First-principles data

wurtzite AlN in P6₃mc, #186, aluminum-site boron adjacent to a vacant nitrogen site (BAl–VN), charge +2, spin 1/2, about Cs symmetry, nucleus: Al with 3 N at 1.84 to 1.85 Å, with the most spin, mean of 2 alike by HSE06 (remark: the isotropic part lacks core polarization) -> smallest-magnitude principal component of A(²⁷Al) 81.3 MHz, ²⁷Al principal hyperfine constant Aii (middle in magnitude) 81.8 MHz, largest-magnitude principal value of the ²⁷Al hyperfine tensor 130 MHz
alpha-Al₂O₃, iridium interstitial (Irᵢ), charge -2, spin 1/2, about C1 symmetry, nucleus: Al with 4 O at 1.76 to 1.90 Å and 1 Ir at 2.25 Å, 2.25 Å from the atom with the most spin by HSE06 (remark: a lower, rearranged state exists; the isotropic part lacks core polarization) -> smallest-magnitude principal component of A(²⁷Al) -4.37 MHz, ²⁷Al principal hyperfine constant Aii (middle in magnitude) -7.60 MHz, largest-magnitude principal value of the ²⁷Al hyperfine tensor -8.32 MHz